[r2SCAN ΔSCF on r2SCAN+rVV10 geometries] hydroxylated monoclinic ZrO2 (-111) facet with 4.5 μ-OH groups per nm², surface Zr atom (bonded to 6 O, and to Br of the adsorbate; 1.7 Å below the adsorbate-free surface's top heavy atom) beside reacted HBr (split into Br (on Zr) and H (on O)), θ = 0.75 nm⁻² (remark: its lab check passed, but had no case like this; its calibration, in a metal, may not carry over; other products may be lower; less sure for a transition metal in a compound): E_B(Zr 3d5/2) (adsorbate-free surface E_vac = 0, calibrated to one experimental line) = 186.20 eV